According to r²SCAN, Sb substituting for Co in L21 Co₂FeAl (on 1 of 16 sublattice sites) has a density of states within about 0.4 eV of the Fermi level of 0.251 states/eV per atom, a spin polarisation near the Fermi level of 26.50 %, a net spin moment of the cell of 42 μB and a largest spin moment on one atom of 2.984 μB.
According to PET-OMat-S (machine-learned potential), tetragonal PtIn₅ (space group I4/mcm) has a volume of 24.1 Å³/atom.
At the HSE06+D3(BJ) level, Ga substituting for Sn (site 2 of 2) in ZrNbSn2S8 (space group Pm) (1 in 8) (remark: doubtful: it includes the strain energy of another functional's geometry) shows a substitution energy of -0.49 eV.
At the r²SCAN level, Cu substituting for Pd in pyrite-type PdN2 (space group Pa-3) (1 in 16) (remark: doubtful) shows a substitution energy of 0.26 eV.
According to r²SCAN, W substituting for Ge (6-fold site) in gamma-Ge3N4 (space group Fd-3m) (1 in 24) (remark: doubtful) has a largest spin moment on one atom of 1.020 μB.
According to HSE, a (112̄0) slab of trigonal Ba₅Sr₂Au₂ (space group P3̄m1) (film thickness 4.5 Å) has a calculated band gap of 0.00 eV.
At the HSE level, BaGaGe (space group P-6m2) shows a density of states within about 0.4 eV of the Fermi level of 0.392 states/eV per atom.
According to r²SCAN, Sn substituting for Ga in rhombohedral Ca₂Mg₃Ga (space group R3̄m) (on 1 of 4 sublattice sites) has a density of states within about 0.4 eV of the Fermi level of 0.562 states/eV per atom.
According to MACE-MPA-0 (machine-learned potential), a (110) slab of tetragonal CoAg₃Zn₄ (space group P4/mmm) (film thickness 8.0 Å) has a surface energy of 0.96 J/m2.
At the r2SCAN+D3(BJ) level, the (010) surface of Ba2HfOS3 (space group Immm) (10.0 Å film) shows an ionization energy of 4.51 eV.
At the GGA-PBEsol level, monoclinic Ga₆P₄AsSb (space group Pm) shows a calculated widest gap near the Fermi level of 0.310 eV and a calculated gap between filled and empty levels of 0.310 eV.
According to r2SCAN+rVV10, Ir substituting for P (site 1 of 5) in monoclinic BeP₂ (space group C2/c) (on 1 of 16 sublattice sites) has a substitution energy of 1.67 eV.
At the r2SCAN+rVV10 level, a (112̄0) slab of hexagonal VMo₂CrN₄ (space group P6̄m2) (film thickness 6.9 Å) shows a calculated band gap of 0.00 eV.
At the r2SCAN+SOC level, tetragonal TaRh₂Zn (space group I4/mmm) shows an energy of formation of -0.65 eV/atom.
At the r²SCAN level, Re substituting for Si in Co2FeSi (space group Fm-3m) (1 in 8) (remark: doubtful) shows a substitution energy of 3.01 eV.
At the HSE06+D3 level, an isolated sheet of monoclinic HfSSe (space group C2/c) (1 layer thick) shows a cleavage energy of 0.24 J/m2.